Calculated properties

gas-phase reaction [In(SiH3)3]2 → 2 In(SiH3)3 / a collision-limit estimate on ωB97M-V//PBE0-D3(BJ) (remark: not checked against measurements) / log10 of an upper bound on the high-pressure rate constant in s⁻¹ (200 °C) 11.4 / log10 of an upper bound on the high-pressure rate constant in s⁻¹ (300 °C) 12.7
gas-phase reaction Cr(CO)5(NH3) → Cr(CO)5 + NH3 / a collision-limit estimate on r2SCAN-D4//PBE0-D3(BJ) (remark: not checked against measurements) / log10 of an upper bound on the high-pressure rate constant in s⁻¹ (200 °C) 4.0 / log10 of an upper bound on the high-pressure rate constant in s⁻¹ (300 °C) 6.4 / log10 of an upper bound on the high-pressure rate constant in s⁻¹ (400 °C) 8.1
gas-phase reaction SeMe(SMe) → SeMe + SMe / a collision-limit estimate on ωB97M-V//PBE0-D3(BJ) (remark: not checked against measurements) / log10 of an upper bound on the high-pressure rate constant in s⁻¹ (200 °C) -7.6 / log10 of an upper bound on the high-pressure rate constant in s⁻¹ (300 °C) -3.2 / log10 of an upper bound on the high-pressure rate constant in s⁻¹ (400 °C) -0.1
gas-phase reaction AlMe2(OMe) → AlMe2 + OMe / a collision-limit estimate on PBE0-D3(BJ) (remark: not checked against measurements) / log10 of an upper bound on the high-pressure rate constant in s⁻¹ (200 °C) -32.3 / log10 of an upper bound on the high-pressure rate constant in s⁻¹ (300 °C) -23.5 / log10 of an upper bound on the high-pressure rate constant in s⁻¹ (400 °C) -17.3
gas-phase reaction MnCp(CO)2(OH2) → MnCp(CO)2 + H2O / a collision-limit estimate on CCSD(T)//PBE0-D3(BJ) (remark: not checked against measurements; a ground state's spin is unsure; a large T1 diagnostic) / log10 of an upper bound on the high-pressure rate constant in s⁻¹ (200 °C) 9.6 / log10 of an upper bound on the high-pressure rate constant in s⁻¹ (300 °C) 11.1 / log10 of an upper bound on the high-pressure rate constant in s⁻¹ (400 °C) 12.2
gas-phase reaction Si(NMe2)3(acac) → Si(NMe2)2(acac) + NMe2, acac: acetylacetonato / a collision-limit estimate on PBE0-D3(BJ) (remark: not checked against measurements) / log10 of an upper bound on the high-pressure rate constant in s⁻¹ (200 °C) -1.2 / log10 of an upper bound on the high-pressure rate constant in s⁻¹ (300 °C) 2.5 / log10 of an upper bound on the high-pressure rate constant in s⁻¹ (400 °C) 5.0
gas-phase reaction SnCl2(PMe3) → SnCl2 + PMe3 / a collision-limit estimate on r2SCAN-D4//PBE0-D3(BJ) (remark: not checked against measurements) / log10 of an upper bound on the high-pressure rate constant in s⁻¹ (200 °C) 5.6 / log10 of an upper bound on the high-pressure rate constant in s⁻¹ (300 °C) 7.8 / log10 of an upper bound on the high-pressure rate constant in s⁻¹ (400 °C) 9.3
the gas-phase reaction VCl3(hmds) → VCl3 + hmds, hmds: bis(trimethylsilyl)amido / a collision-limit estimate on ωB97M-V//PBE0-D3(BJ) (remark: not checked against measurements) / log10 of an upper bound on the high-pressure rate constant in s⁻¹ (200 °C) -11.4 / log10 of an upper bound on the high-pressure rate constant in s⁻¹ (300 °C) -5.8 / log10 of an upper bound on the high-pressure rate constant in s⁻¹ (400 °C) -1.8
gas-phase reaction TiCl4(NH2Me) → TiCl4 + MeNH2 / a collision-limit estimate on ωB97M(2)//PBE0-D3(BJ) (remark: not checked against measurements) / log10 of an upper bound on the high-pressure rate constant in s⁻¹ (200 °C) 9.1 / log10 of an upper bound on the high-pressure rate constant in s⁻¹ (300 °C) 10.6 / log10 of an upper bound on the high-pressure rate constant in s⁻¹ (400 °C) 11.7
gas-phase reaction Zn(SH)2 → Zn(SH) + SH / a collision-limit estimate on ωB97M(2)//PBE0-D3(BJ) (remark: not checked against measurements) / log10 of an upper bound on the high-pressure rate constant in s⁻¹ (200 °C) -21.4 / log10 of an upper bound on the high-pressure rate constant in s⁻¹ (300 °C) -14.6 / log10 of an upper bound on the high-pressure rate constant in s⁻¹ (400 °C) -9.9
gas-phase reaction [ZnH(OiPr)]2 → 2 ZnH(OiPr) / a collision-limit estimate on CCSD(T)//PBE0-D3(BJ) (remark: not checked against measurements) / log10 of an upper bound on the high-pressure rate constant in s⁻¹ (200 °C) -1.8 / log10 of an upper bound on the high-pressure rate constant in s⁻¹ (300 °C) 1.8 / log10 of an upper bound on the high-pressure rate constant in s⁻¹ (400 °C) 4.3
gas-phase reaction NHBr2 → NBr2 + H / a collision-limit estimate on PBE0-D3(BJ) (remark: not checked against measurements) / log10 of an upper bound on the high-pressure rate constant in s⁻¹ (200 °C) -19.9 / log10 of an upper bound on the high-pressure rate constant in s⁻¹ (300 °C) -13.5 / log10 of an upper bound on the high-pressure rate constant in s⁻¹ (400 °C) -9.0
gas-phase reaction BMe3(NHMe2) → BMe3 + HNMe2 / a collision-limit estimate on r2SCAN-D4//PBE0-D3(BJ) (remark: not checked against measurements; at the collision or kT/h limit) / log10 of an upper bound on the high-pressure rate constant in s⁻¹ (300 °C) 13.1 / log10 of an upper bound on the high-pressure rate constant in s⁻¹ (400 °C) 13.1
gas-phase reaction Zr(NMe2)3(OH) → Zr(NMe2)2(OH) + NMe2 / a collision-limit estimate on PBE0-D3(BJ) (remark: not checked against measurements) / log10 of an upper bound on the high-pressure rate constant in s⁻¹ (200 °C) -19.6 / log10 of an upper bound on the high-pressure rate constant in s⁻¹ (300 °C) -12.9 / log10 of an upper bound on the high-pressure rate constant in s⁻¹ (400 °C) -8.2
gas-phase reaction [Al(nPr)3]2 → 2 Al(nPr)3 / a collision-limit estimate on ωB97M(2)//PBE0-D3(BJ) (remark: not checked against measurements) / log10 of an upper bound on the high-pressure rate constant in s⁻¹ (200 °C) 10.8 / log10 of an upper bound on the high-pressure rate constant in s⁻¹ (300 °C) 12.3
gas-phase reaction TiCl3(NH2) → TiCl3 + NH2 / a collision-limit estimate on PBE0-D3(BJ) (remark: not checked against measurements) / log10 of an upper bound on the high-pressure rate constant in s⁻¹ (200 °C) -17.8 / log10 of an upper bound on the high-pressure rate constant in s⁻¹ (300 °C) -11.7 / log10 of an upper bound on the high-pressure rate constant in s⁻¹ (400 °C) -7.5